{"compound": "adsorbed SiH3CH3 → adsorbed SiH2CH3 + adsorbed H on Ni/Si-terminated NiSi(111) bearing 1.9 acac ligands per nm²", "system": "1.54 nm² cell, acac: acetylacetonate", "method": "RPBE//rev-vdW-DF2", "remark": "the clean surface's cell may differ in width; it binds differently on the clean surface", "change in transition-state energy from the clean surface, with both energies relative to the gas [eV]": 0.23}
{"compound": "Pt diffusion along the (10-11)[1-210] symmetric tilt grain boundary in hcp Ru", "method": "DFT (r2SCAN)", "remark": "this method missed its lab check", "energy barrier for migration along [1-210] of the pair formed by Pt on a Ru site and a Ru vacancy [eV]": 2.08, "energy barrier for migration along [10-1-2] of the pair formed by Pt on a Ru site and a Ru vacancy [eV]": 2.68}
{"compound": "elementary step *H2O + *O → 2 *OH on the Al-terminated (10-11) surface of Ni2Al3", "method": "RPBE//rev-vdW-DF2", "remark": "not checked against measurements", "energy of reaction with all species adsorbed separately [eV]": -0.86}
{"compound": "c-indium oxide", "system": "molybdenum replacing indium paired with fluorine at an interstitial site (Mo_In–F_i), charge 0, spin 1, on the In site with 6 O at a mean 2.19 Å, about C1 symmetry, nucleus: Mo with 6 O at 1.96 to 2.17 Å and 1 F at 2.07 Å, part of the defect and with the most spin", "method": "DD-PBE0 on HSE06 geometries", "remark": "not checked against measurements", "⁹⁵Mo nuclear quadrupole coupling constant [MHz]": -5.78}
{"compound": "hafnium", "space_group": "P63/mmc", "system": "lithium diffusion by exchange with a vacancy, on the Hf sublattice, in a pair with one Hf vacancy", "method": "optB86b-vdW on r2SCAN geometries", "remark": "the same calculation in r2SCAN missed its lab check on differences between solutes", "activation energy of diffusion with equilibrium vacancies [eV]": 3.15, "diffusion activation energy at constant vacancy concentration [eV]": 0.83}
{"compound": "pentatitanium trisilicide", "space_group": "P63/mcm", "system": "randomly located titanium vacancy defects (V_Ti), 10% Ti-site defects, equivalent to 6.2 in every 100 lattice sites, spins initialized ferromagnetically", "method": "DFT-PBEsol", "remark": "relaxed without spin", "Fermi-level DOS per atom [states/(eV atom)]": 0.64}
{"compound": "reaction TiCpCl3(g) + 3 Al(C2H5)3(g) → TiAl(s) + AlCp(g) + AlCl3(g) + 9 C2H4(g) + 9/2 H2(g)", "method": "rev-vdW-DF2", "remark": "this method missed its lab check, putting depositions too far uphill", "electronic reaction energy ΔEr [eV]": 9.72, "reaction free energy ΔG(T = 200 °C, pi = 1 bar for each gas) [eV]": 1.28, "reaction free energy ΔG(T = 300 °C, pi = 1 bar for each gas) [eV]": -0.19, "reaction free energy ΔG(T = 400 °C, pi = 1 bar for each gas) [eV]": -1.65}
{"compound": "titanium disilicide", "space_group": "Cmcm", "system": "Ga impurity, element-rich limits at μi = μi(pure element) or where a vacancy formation energy reaches zero, other compounds neglected", "method": "DFT (r2SCAN)", "remark": "not checked against measurements", "equilibrium activation energy for diffusion by the interstitial mechanism, relative to its most stable site (Ti-rich limit) [eV]": 6.15, "equilibrium activation energy for diffusion by the interstitial mechanism, relative to its most stable site (Si-rich limit) [eV]": 5.45}